Calculations on Be(BF4)F [P63mc, hexagonal] with r²SCAN yield a formation enthalpy of -3.19 eV/atom.
Calculations on Na2S2O7 [C2] with r²SCAN yield a total magnetic moment per atom of 0.00 μB/atom.
With r²SCAN, we obtain for cubic carnegieite NaAlSiO4 a formation enthalpy of -2.96 eV/atom. Measurements on NaAlSiO4 (nepheline, P63) find a formation enthalpy of -504 kcal/mol (298 K).
Calculations on KFe4O7 [P312] with r²SCAN yield a crystallographic density D_x of 4.05 g/cm^3, an energy of cohesion of 4.97 eV/atom and a density of states at the Fermi level of 0.261 per eV per atom.